| Compound | Space group | System | Theory | Remark | Result |
|---|---|---|---|---|---|
| α-arsenic selenide | - | [001] axis strained uniaxially by -3% | HSE06+D3(BJ) | - | lowest optical phonon at the zone centre (negative if imaginary) 23.32 cm⁻¹ |
| RbAu3Si | R3m | +1.5% biaxial strain in the (11-20) plane | HSE06 | - | lattice constant c 8.876 Å; density 9.705 g/cm³; mean distance to the nearest neighbour 2.642 Å; shortest distance from Si to its first shell of neighbours 2.446 Å; longest distance from Si to its first shell of neighbours 2.667 Å; strain normal to the (11-20) plane -1.254 % |
| MgZn2SSe2 | Cm | - | PET-MAD-S 1.6 (machine-learned potential) | - | formation energy -1.11 eV per atom |
| Sc2InAl2N5 | C2/m | +2% biaxial strain parallel to (001), zero out-of-plane strain | r²SCAN | - | lowest optical phonon at the zone centre (negative if imaginary) -98.56 cm⁻¹; mean electronic relative permittivity 7.160; long-wavelength refractive index (mean over directions) 2.676 |
| SrAl2S2Se2 | Cccm | - | SG4 | - | hole mass (harmonic mean over directions) 0.741 m_e |
| Pb2Sb2O7 (Naples yellow) | Imma | - | MACE-MPA-0 (machine-learned potential) | - | bulk modulus 134 GPa |
| CsRbS | R-3m | - | PBEsol | - | volume 40.4 Å³ per atom |
| Zr2RuSi2 | Immm | +0.5% uniaxial strain along [001] | r2SCAN+SOC | - | volume 16.8 Å³ per atom |
| ScCuSe2 | R-3m | - | PBEsol | - | lowest optical phonon at the zone centre (negative if imaginary) 57.84 cm⁻¹ |
| LaCu2BiO2Se2 | P4mm | +1.5% isotropic strain within the (100) plane | PBEsol | - | lowest optical phonon at the zone centre (negative if imaginary) 43.30 cm⁻¹ |
| Al4AsSb3 | I-42m | - | PBEsol | - | formation energy -0.19 eV per atom |
| Tl2AgIrCl6 | P-3m1 | - | SCAN | - | hole mass (harmonic mean over directions) 1.923 m_e |
| TaPtCu4 | F-43m | - | HSE06 | - | lowest optical phonon at the zone centre (negative if imaginary) 94.57 cm⁻¹ |
| Cs2LiInF6 | P-3m1 | - | PBEsol | - | volume 18.2 Å³ per atom |
| InGa4Sb2As3 | R3m | - | PET-OMat-S (machine-learned potential) | - | elastic constant C44 26.72 GPa; Poisson's ratio (Hill average) 0.257; Vickers hardness (empirical estimate) 4.209 GPa; longitudinal speed of sound in a polycrystal 4.045 km/s; transverse speed of sound in a polycrystal 2.314 km/s; elastic Debye temperature 253.6 K |
| SbSeCl | P21/m | in the unit cell of AsSeCl | SevenNet-0+D3(BJ) (machine-learned potential) | doubtful: it relaxed to a cell whose proportions differ from the given one's by over 8%; without LO-TO splitting | highest zone-center phonon 234 cm⁻¹ |